Simulation summary

harmonic transition-state theory on rev-vdW-DF2 gives the reaction CH3CHCH2* → CH3CCH2* + H* on Mo/N-terminated β-Mo2N(001) (remark: this method missed its lab check on barriers) a log10 of the forward rate coefficient in s⁻¹ at 200 °C of 9.3, a log10 of the forward rate coefficient in s⁻¹ at 300 °C of 9.9, a log10 of the forward rate coefficient in s⁻¹ at 400 °C of 10.4, a log10 k_b (s⁻¹ per site, unit coverages) at 300 °C of 7.3 and a log10 of the reactive sticking coefficient at 300 °C of 0.0.
HSE06 on r2SCAN geometries predicts that an O atom (bonded to 2 In, 1 Ga and 1 Zn at 1.96 to 2.30 Å) in In-Ga-Zn oxide (amorphous, 2:2:1 metal atomic ratio) (defect-free, melt-quenched sample 5) (remark: such values missed their lab check; a learned potential made the glass) has a ¹⁷O QCC (C_Q) of 1.48 MHz.
r2SCAN-D4//ωB97X-D3(BJ) gives the product complex of the gas-phase ligand exchange PtF6 + AlH3 → PtHF5 + AlH2F (triplet) (remark: not checked against measurements; strong spin-orbit coupling is left out) a H − H(separated reactants) at 298 K of -627.5 kJ mol⁻¹.
HSE06 hybrid DFT gives Ti-site Cu in rutile (TiO2) (charge 0, spin 3/2, about C1 symmetry, nucleus: Ti with 6 O at 1.81 to 2.14 Å, 3.06 Å from the atom with the most spin) (remark: hardly checked against measurements for such a metal; a lower, rearranged state exists) a ⁴⁷Ti isotropic hyperfine coupling constant of 1.29 MHz and a ⁴⁷Ti anisotropic hyperfine coupling b (A∥ = a + 2b) of -0.12 MHz.